Calculated properties

1. tetragonal Nb$_2$Ni in I4/mcm: DFT-HSE06 density of states within about 0.4 eV of the Fermi level 0.791 states/eV per atom
2. hexagonal LaRh$_6$Si$_3$Sb in P-6m2, Si-site Al, 1 in 9: DFT-HSE06 density of states within about 0.4 eV of the Fermi level 0.280 states/eV per atom
3. tetragonal MoPt$_7$ in I4/mmm, neutral Mo monovacancy, 40-atom cell: DFT-PBEsol density of states within about 0.4 eV of the Fermi level 1.095 states/eV per atom
4. hexagonal TaMnB$_4$ in P6/mmm, neutral antisite B on the Mn sublattice, 48-atom cell: DFT (LDA) density of states within about 0.4 eV of the Fermi level 0.344 states/eV per atom, spin polarisation near the Fermi level -7.18 %, largest spin moment on one atom 2.103 μB
5. V5Cu in P2/m: DFT-r2SCAN density of states within about 0.4 eV of the Fermi level 1.136 states/eV per atom, shear modulus (Hill average) 54.31 GPa, Young's modulus (Hill average) 148.6 GPa, Poisson's ratio (Hill average) 0.368, longitudinal speed of sound in a polycrystal 6.182 km/s, transverse speed of sound in a polycrystal 2.826 km/s
6. orthorhombic CrMoB$_2$ in Amm2: DFT-PBEsol density of states within about 0.4 eV of the Fermi level 0.608 states/eV per atom, energy of mixing from CrB and MoB in the Cmcm structure 34.67 meV/atom
7. cubic HfCu$_4$Al in F-43m, Cu-site Ag, 1 in 16: mBEEF density of states within about 0.4 eV of the Fermi level 0.425 states/eV per atom
8. PtAg3 in Pm-3m, Lu substituting for Pt, 1 in 8: DFT (LDA) density of states within about 0.4 eV of the Fermi level 0.340 states/eV per atom
9. orthorhombic Mo$_3$Pt$_5$ in Cmmm: r²SCAN+rVV10+SOC density of states within about 0.4 eV of the Fermi level 0.989 states/eV per atom
10. La3RhO7 in Cmcm: DFT (LDA) density of states within about 0.4 eV of the Fermi level 0.463 states/eV per atom, spin polarisation near the Fermi level -34.09 %, largest spin moment on one atom 0.953 μB
11. tetragonal BaMgGa in P4/nmm, Mg-site Ag, 1 in 8: DFT-r2SCAN density of states within about 0.4 eV of the Fermi level 0.699 states/eV per atom
12. hexagonal Ti$_5$Ge$_3$O in P6$_3$/mcm: DFT-HSE06 density of states within about 0.4 eV of the Fermi level 0.383 states/eV per atom
13. DyY2PdIn5 in Amm2: DFT-HSE06 density of states within about 0.4 eV of the Fermi level 0.251 states/eV per atom, spin polarisation near the Fermi level 2.54 %, largest spin moment on one atom 5.100 μB
14. HfTi3Cu2 in P4mm, neutral Cu vacancy (13-fold site), 24-atom cell: HISS density of states within about 0.4 eV of the Fermi level 0.448 states/eV per atom
15. hexagonal Zr$_5$In in P-62m, In-site Cd, 1 in 6: DFT-r2SCAN density of states within about 0.4 eV of the Fermi level 0.903 states/eV per atom
16. rhombohedral AgCu$_8$Se$_6$ in R-3: DFT-r2SCAN density of states within about 0.4 eV of the Fermi level 0.545 states/eV per atom
17. tetragonal SrAg$_6$As$_2$ in P4/mmm: optB88-vdW density of states within about 0.4 eV of the Fermi level 0.318 states/eV per atom
18. monoclinic TiZr$_2$TaSe$_8$ in C2/m, Se-site Br (site 1 of 4), 1 in 16: optB88-vdW density of states within about 0.4 eV of the Fermi level 0.361 states/eV per atom
19. orthorhombic MnFeGe in Pmmn, Fe-site Al, 1 in 8: DFT-PBEsol density of states within about 0.4 eV of the Fermi level 0.622 states/eV per atom, spin polarisation near the Fermi level -39.17 %, net spin moment of the cell 34.15 μB, largest spin moment on one atom 2.643 μB
20. tetragonal MgRh$_2$In in P4/mmm: DFT-r2SCAN density of states within about 0.4 eV of the Fermi level 0.333 states/eV per atom
21. tetragonal La$_2$PdZnAs$_2$O$_2$ in P-4m2, As-site Sn, 1 in 8: M06-SX density of states within about 0.4 eV of the Fermi level 0.157 states/eV per atom
22. orthorhombic Mo$_4$NiCuAl$_{10}$ in Pmmm, Al-site Sn (next to 6 Al, 2 Cu and 4 Mo), 1 in 20: DFT-PBEsol density of states within about 0.4 eV of the Fermi level 0.426 states/eV per atom
23. tetragonal Mg$_{12}$PtIn$_3$ in P4/mmm, neutral In interstitial, 32-atom cell: vdW-DF2 density of states within about 0.4 eV of the Fermi level 0.393 states/eV per atom
24. NbCo4Ni in F-43m, neutral Ni-on-Co antisite, 24-atom cell: DFT (LDA) density of states within about 0.4 eV of the Fermi level 1.538 states/eV per atom, spin polarisation near the Fermi level -50.06 %, net spin moment of the cell 14.34 μB, largest spin moment on one atom 0.980 μB